Calculated properties

| formula | space group | case | theory | remark | result |
|---|---|---|---|---|---|
| hydroxylated (101) face of α-cristobalite SiO2 with 4.9 OH nm⁻² present as single silanols | - | band of the umbrella of CH3 bonded to N (4 modes per cell) at the reacting site after the step O-H* + HfCp(NMe2)3 → O-Hf(C5H5)(NMe2)2* + HNMe2, 1.6 nm² surface cell | r2SCAN+rVV10 | such values missed their lab check in r2SCAN+rVV10; the product may have lower forms | harmonic wavenumber (intensity-weighted mean) 1444 cm-1; harmonic wavenumber with D in place of H 1078 cm-1 |
| bare C54-TiSi2(001) | - | F atom (bonded to C; F-C 1.30 Å) of intact adsorbed hexafluorobutadiene, coverage 0.64 per nm² | r2SCAN ΔSCF on r2SCAN+rVV10 geometries | its lab check passed, but had no case like this; the thin slab distorts; the surface is metastable, as it has a lower form; at best metastable, as a reacted form is lower; a charge-transfer final state, so the main line may lie higher | core-level F 1s binding energy (from the Fermi level, calibrated to one measured line) 689.10 eV |
| Pt7Cu | #225 | - | RPBE | not checked against measurements | electron-phonon coupling constant λ 0.430; transport electron-phonon coupling constant λ_tr 0.438; logarithmic average phonon energy ω_log 10.8 meV |
| gaseous NiCl2(NH3) | - | name: amminedichloronickel | ωB97M-V without VV10//ωB97X-D3(BJ) | - | dipole moment 5.25 D |
| Si nitride Si-N scission by H3PO4 (Si(NHSiH3)2(OH)-NHSiH3 cluster, aqueous phase) | - | microsolvated by 3 extra waters, 1 mol/L etchant, associative route | r2SCAN-D4/SMD//B3LYP-D4 | this method missed its lab check; the change with temperature is unreliable; the vibrations don't confirm a saddle; ωB97M-V's Si-N barriers are far below those from measured etch rates | log10 of the Eyring rate per bond in s⁻¹ (80 °C, 1 mol/L of etchant) 4.9; log10 of the Eyring rate per bond in s⁻¹ (160 °C, 1 mol/L of etchant) 4.3 |
| oxygen vacancy (V_O) in amorphous gallium zinc oxide with Ga:Zn = 1:1 | - | EF − E_CBM = 0, Δμ = 0 with respect to ½O2 | r2SCAN meta-GGA | a learned potential made the glass; not checked against measurements | standard deviation over samples of the formation energy at the most stable site (charge +2) 0.26 eV; standard deviation over samples of the formation energy at the most stable site (charge 0) 0.08 eV |
| gas-phase reaction Ru(C2H5)Cp(CO)2 + Si(OH)4 → Ru(OSi(OH)3)(C2H5)(CO)2 + CpH | - | second reactant: a molecular model of a silanol, in a model with no Si-H; surface modeled: silica | PW6B95-D3(BJ)//ωB97X-D3(BJ) | not checked against measurements; the saddle lies below the separated products; another of the model's groups binds in the highest saddle, which may lie too low; part of the path wasn't followed, so the barrier may be higher | activation enthalpy at 298 K (from separated reactants, singlet path) 117.0 kJ/mol |
| low-density amorphous InGaZnO4 (5.24 g/cm³) | - | O atom (bonded to 1 In, 1 Ga and 1 Zn at 1.83 to 2.21 Å), quenched structure 8, no defects | LAK on r2SCAN geometries | such values missed their lab check; a learned potential made the glass | quadrupole coupling C_Q of ¹⁷O 4.74 MHz |
| electron-impact cracking of SnF2Cl2 gas to SnFCl2⁺ + F + 2e⁻ | - | - | r2SCAN-D4//ωB97X-D3(BJ) | not checked against measurements | thermochemical threshold energy at 0 K 13.67 eV |
| dissociation of adsorbed CH2C(O)NC into adsorbed CHC(O)NC and H on Ru(10-15) | - | - | harmonic transition-state theory on RPBE//rev-vdW-DF2 | - | log10 of the forward rate constant in s⁻¹ (200 °C) 1.7; log10 of the forward rate constant in s⁻¹ (300 °C) 3.6; log10 of the forward rate constant in s⁻¹ (400 °C) 5.0; log10 of the backward rate constant in s⁻¹ (300 °C, per site at unit coverages) 6.6 |
| aminated m-HfO2(001) surface with bridging NH2 and bridging OH coverages of 3.8 and 3.8 nm⁻², respectively | - | surface Hf atom (bonded to 5 O and N, and to O of the adsorbate; 1.3 Å below the adsorbate-free surface's top heavy atom) beside intact adsorbed acetic acid, at a coverage of 0.95/nm² | r2SCAN+rVV10 | the surface is metastable, as it has a lower form; at best metastable, as a reacted form is lower; a bond of the surface opens | shortest bond length Hf-O 2.01 Å; longest bond length Hf-O 2.22 Å; bond length Hf-N 2.48 Å; bond length Hf-O (to the adsorbate) 2.13 Å |
| gas-phase reaction Al(CH3)BrCl → AlCl + CH3Br | - | - | rev-vdW-DF2//PBE0-D3(BJ) | the same calculation in ωB97M-V missed its lab check on main-group barriers | activation enthalpy at 298 K (one step) 361.4 kJ/mol |
| Si | Fd-3m | recoiling Si atom, bonded to 4 Si, 144-atom cell at 0 K, kicked along [0.03 -1 0.37], 43° from pointing at a bonded neighbour, on a line that passes 1.2 Å from the Si atom 4.3 Å ahead | r2SCAN molecular dynamics | - | greatest kinetic energy of any other atom (after a recoil of 6.91 eV) 2.8 eV; greatest kinetic energy of any other atom (after a recoil of 8.29 eV) 3.0 eV; greatest kinetic energy of any other atom (after a recoil of 9.95 eV) 2.6 eV; greatest kinetic energy of any other atom (after a recoil of 11.9 eV) 2.6 eV; greatest kinetic energy of any other atom (after a recoil of 14.3 eV) 2.3 eV; greatest kinetic energy of any other atom (after a recoil of 15.7 eV) 3.2 eV |
| ML SnSe (structure type: SnS) | - | at -2% biaxial strain, in a form with the cell's two metals shifted opposite ways, on the polar form's lattice | r2SCAN+rVV10 | not checked against measurements | energy relative to the polar form 38.70 meV per 4-atom cell |
| Si–O hydrolysis (cluster: Si(OSiH3)(OH)2-OSiH3, model for: SiO2, reagent and solvent: water) | - | associative pathway in pure water, 3 extra explicit H2O | PBE0-D3(BJ)/SMD//B3LYP-D4 | this method missed its lab check | Gibbs energy barrier at 25 °C (largest rise from the reactants or any minimum reached first) 86.1 kJ/mol; log10 of the Eyring rate per bond in s⁻¹ (25 °C, in pure water) -2.3 |
| unsupported (11-20) nanosheet of 10 cation layers taken from the wurtzite polymorph of ZnO (P6_3mc) | - | NH groups replacing surface oxygen one for one, 1 per 29 Å² on each face | LDA on r2SCAN+rVV10 geometries | not checked against measurements; sensitive to the arrangement of H | magnitude of the difference between its faces' vacuum levels 0.01 eV |
| gas-phase reaction Sn(tfac)2 → Sn(tfac) + tfac | - | tfac: trifluoroacetylacetonato | CCSD(T)//PBE0-D3(BJ) | not checked against measurements | bond dissociation enthalpy at 298 K 372.5 kJ/mol |
| polar orthorhombic (Pca21) ZrO2 with Si on 6.25% of the cation sites | - | clamped to the polar phase's (001) plane at +3% biaxial strain, in its own lowest orientation, one quasi-random Zr30Si2O64 cell | r2SCAN+rVV10 | the best-oriented polar phase is strongly distorted | effective coordination number of Si 4.5; mean bond length of Si 1.712 Å; effective coordination number of Zr 6.0; mean bond length of Zr 2.127 Å; effective coordination number of O 2.8; mean bond length of O 2.077 Å |
| 4H-silicon carbide | - | manganese interstitial | r2SCAN with HSE06 band edges | a lower state may be missing; less sure for a partly filled d or f shell; a charge may not be stable; the host's gap may be too narrow | transition level above valence band (+1/0) 2.49 eV; transition level below conduction band (+1/0) 0.65 eV; transition level above valence band (0/-1) 2.59 eV; transition level below conduction band (0/-1) 0.54 eV |
| the reaction Ti(CH3CH(CH2)CH3)(CH3)Cl2* + H* → Ti(CH3)Cl2* + CH3CH(CH3)CH3* on Al-terminated γ-TiAl(110) | - | - | optB88-vdW//rev-vdW-DF2 | this method puts whole depositions too far uphill | reaction energy (each species adsorbed separately) 0.06 eV |
| the reaction MoO(OH)Cl* → MoOCl* + OH* on Mo/N-terminated β-Mo2N(001) | - | - | rev-vdW-DF2 | - | Mo-O distance in the transition state (breaking bond) 3.04 Å; magnitude of the transition state's imaginary frequency (rigid slab) 100 cm-1; net Bader charge on the adsorbate in the transition state -1.25 e; zero-point correction to the forward barrier -0.03 eV |
| amorphous In-Ga-Zn oxide (In:Ga:Zn = 4:2:3) | - | O atom (bonded to 3 In and 1 Ga; to 3 In without the defect; 3.32 Å from the defect) at an O vacancy (charge +2; the missing O was bonded to 2 In, 1 Ga and 1 Zn; nearest metals Zn at 1.8 Å, Ga at 2.5 Å, In at 2.6 Å, In at 2.7 Å and Zn at 3.5 Å) | LAK on r2SCAN geometries | such values missed their lab check; a learned potential made the glass; the structure isn't a minimum in HSE06 | quadrupole coupling C_Q of ¹⁷O 1.10 MHz |
| bare Mo(110) | - | reaction [C5H7O2]* + MoO2Br2 → Br* + [C5H7O2]MoO2Br* at a full inhibitor layer of acetylacetone (enol) (bound by Hacac → C5H7O2* + ½ H2; 3.3 per nm²), 1.54 nm² cell | rev-vdW-DF2//r2SCAN+rVV10 | not checked against measurements; from a constrained structure, not a true saddle; the adsorbed precursor is ionized, so this holds only at about one per cell; the true top may be higher | activation barrier (from the adsorbed state) 1.32 eV |
| SiCl3F* dissociation to SiCl2F* + Cl* on Si-terminated PtSi(011) (cell axes ordered b < a < c) | - | - | r2SCAN+rVV10//rev-vdW-DF2 | the same calculation in rev-vdW-DF2 missed its lab check | activation barrier from the adsorbed reactant 0.44 eV; energy of the transition state relative to the gas-phase reactant 0.01 eV |